DFT results

According to r²SCAN, an additional C atom in a-Ta₅₀N₃₂O₁₈ (one cell, highest saddle on the easiest endless route, nearby Ta at 2.02, 2.03, 2.16, 2.20 Å, excluding ZPE) (remark: not checked against measurements; a cell of the glass isn't fully settled; the settled glass's own saddles weren't calculated, which makes the barrier unsure; a most stable site has a host atom moved to another place, and a lower one may have been missed; for H in metallic glasses such barriers are mostly above the measured ones; a learned potential made the glass) has a diffusion barrier of 3.20 eV. At the RPBE on rescaled r2SCAN geometries level, an additional Cl atom in a-Ti₄₂C₁₇N₄₁ (in one cell, at the highest saddle of the easiest endless path, with nearby atoms Ti 2.21, Ti 2.30, Ti 2.33, C 2.36 Å away, without zero-point energy) (remark: not checked against measurements; a site's energy may be too low, if the glass itself settled; a most stable site has a host atom moved to another place, and a lower one may have been missed; an unconverged hop may be higher; for H in metallic glasses such barriers are mostly above the measured ones; a learned potential made the glass) shows a diffusion barrier of 3.54 eV. At the RPBE on rescaled r2SCAN geometries level, an additional B atom in a-WN (one simulation cell, top saddle of the lowest-energy percolating diffusion path, with N at 1.46 Å and W at 2.07, 2.15, 2.39 Å, ZPE neglected) (remark: not checked against measurements; a most stable site has a host atom moved to another place, and a lower one may have been missed; an unconverged hop may be higher; for H in metallic glasses such barriers are mostly above the measured ones; a learned potential made the glass) shows a diffusion barrier of 3.21 eV. At the PBEsol on rescaled r2SCAN geometries level, an additional C atom in a-Ta₄N₅ (one simulation cell, top saddle of the lowest-energy percolating diffusion path, with N at 1.50 Å and Ta at 2.02, 2.06, 2.37 Å, ZPE neglected) (remark: not checked against measurements; a most stable site has a host atom moved to another place, and a lower one may have been missed; an unconverged hop may be higher; for H in metallic glasses such barriers are mostly above the measured ones; a learned potential made the glass) shows a diffusion barrier of 3.81 eV. At the RPBE on rescaled r2SCAN geometries level, an additional S atom in a-Ti₃₇Al₂₇C₃₆ (in one cell, at the highest saddle of the easiest endless path, with nearby atoms Al 2.23, Al 2.33, Al 2.36, Ti 2.39, Ti 2.66 Å away, without zero-point energy) (remark: not checked against measurements; the glass itself settled at a site, which makes this unsure; a most stable site has a host atom moved to another place, and a lower one may have been missed; for H in metallic glasses such barriers are mostly above the measured ones; a learned potential made the glass) shows a diffusion barrier of 2.06 eV. At the r²SCAN level, an additional B atom in a-Ta₂N (in one cell, at the highest saddle of the easiest endless path, with nearby atoms N 1.55, Ta 2.19, Ta 2.20, Ta 2.31, Ta 2.33, Ta 2.34, Ta 2.77 Å away, without zero-point energy) (remark: not checked against measurements; a most stable site has a host atom moved to another place, and a lower one may have been missed; an unconverged hop may be higher; for H in metallic glasses such barriers are mostly above the measured ones; a learned potential made the glass) shows a diffusion barrier of 2.95 eV. According to PBEsol on rescaled r2SCAN geometries, an extra B atom in amorphous Ti42Si8N50 (in one cell, at the highest saddle of the easiest endless path, with nearby atoms N 1.50, N 1.52, Ti 2.13, Ti 2.13, Ti 2.27, Ti 2.34, Ti 2.47, Ti 2.65 Å away, without zero-point energy) (remark: not checked against measurements; a most stable site has a host atom moved to another place, and a lower one may have been missed; for H in metallic glasses such barriers are mostly above the measured ones; a learned potential made the glass) has a diffusion barrier of 3.23 eV. At the RPBE on rescaled r2SCAN geometries level, an additional O atom in a-W₂N (saddle point that sets the percolation threshold energy in one cell, nearby W at 1.94, 1.97 and 1.99 Å, not ZPE-corrected) (remark: not checked against measurements; the glass itself settled at a site, which makes this unsure; a cell of the glass isn't fully settled; the settled glass's own saddles weren't calculated, which makes the barrier unsure; a most stable site has a host atom moved to another place, and a lower one may have been missed; for H in metallic glasses such barriers are mostly above the measured ones; a learned potential made the glass) shows a diffusion barrier of 2.92 eV. At the PBEsol on rescaled r2SCAN geometries level, an additional C atom in a-W₃₆Si₁₄N₅₀ (one simulation cell, top saddle of the lowest-energy percolating diffusion path, with N at 1.96 Å and W at 1.97, 2.09, 2.13 Å, ZPE neglected) (remark: not checked against measurements; a cell of the glass isn't fully settled; the settled glass's own saddles weren't calculated, which makes the barrier unsure; a most stable site has a host atom moved to another place, and a lower one may have been missed; for H in metallic glasses such barriers are mostly above the measured ones; a learned potential made the glass) shows a diffusion barrier of 3.44 eV. According to PBEsol on rescaled r2SCAN geometries, an additional Cl atom in a-W₂N (in one cell, at the highest saddle of the easiest endless path, with nearby atoms W 2.40, W 2.47, W 2.49, N 2.57, W 2.57, N 2.62, N 2.66, W 2.71, W 2.95 Å away, without zero-point energy) (remark: not checked against measurements; the glass itself settled at a saddle, which makes this unsure; a most stable site has a host atom moved to another place, and a lower one may have been missed; for H in metallic glasses such barriers are mostly above the measured ones; a learned potential made the glass) has a diffusion barrier of 3.62 eV. According to PBEsol on rescaled r2SCAN geometries, an additional Ar atom in a-Ru₅₀Ta₅₀ (in one cell, at the highest saddle of the easiest endless path, with nearby atoms Ta 2.51, Ta 2.60, Ru 2.66, Ta 2.80, Ru 2.93, Ta 3.19 Å away, without zero-point energy) (remark: not checked against measurements; a site's energy may be too low, if the glass itself settled; a most stable site has a host atom moved to another place, and a lower one may have been missed; for H in metallic glasses such barriers are mostly above the measured ones; a learned potential made the glass) has a diffusion barrier of 2.72 eV. At the RPBE on rescaled r2SCAN geometries level, an extra Ar atom in amorphous Ta36Si14N50 (in one cell, at the highest saddle of the easiest endless path, with nearby atoms N 2.45, N 2.46, Ta 2.52, N 2.54, N 2.56, Ta 2.58, Ta 2.64, Ta 3.09 Å away, without zero-point energy) (remark: not checked against measurements; the glass itself settled at a site, which makes this unsure; the chain of hops may not join up in DFT; for H in metallic glasses such barriers are mostly above the measured ones; a learned potential made the glass) shows a diffusion barrier of 4.74 eV. At the PBEsol on rescaled r2SCAN geometries level, an extra He atom in amorphous Ti42Si8N50 (mean over cells, without zero-point energy) (remark: not checked against measurements; a cell of the glass isn't fully settled; the settled glass's own saddles weren't calculated, which makes the barrier unsure; a most stable site has a host atom moved to another place, and a lower one may have been missed; for H in metallic glasses such barriers are mostly above the measured ones; a learned potential made the glass) shows a diffusion barrier of 2.03 eV.